First-principles data

HSE06 run on V_O near the a-SiO2/a-InGaZnO4 interface, 2.2 Å into the amorphous InGaZnO4 from interface 2, at a site bonded to 1 Ga + 2 Zn (remark: one site in one model; this method missed its lab check) finished: Fermi-contact term A_iso for Zn-67, atom of highest spin density, q = +1 = 473.7 MHz
HSE06 run on H-decorated O vacancy near the interface of amorphous Al2O3 on amorphous InGaZn4O7, 0.1 Å into the amorphous Al2O3 from interface 1 (remark: one site in one model; the passivant doesn't stay bonded at the defect; its depth differs with its charge; this method missed its lab check) finished: Fermi-contact term A_iso for Zn-67, atom of highest spin density, q = +2 = 392.0 MHz